DFT-PBEsol run on Zr3C2 in R-3c, (0001) surface, 8.0 Å film finished: specific surface energy = 1.21 J m-2
DFT-PBEsol run on SrC2N2S2 in C2/c, monoclinic finished: formation energy = -0.47 eV per atom
HSE06@PBE run on magnesium beryllium arsenide (MgBe2As2) in P-3m1, trigonal finished: computed bandgap = 0.98 eV
DFT-HSE06 run on hafnium vanadium oxide (HfVO4), (010) thin film, approximately 13 Å in thickness, {110}-oriented in the parent tetragonal frame, selenium in place of the outermost oxygen finished: computed bandgap = 0.00 eV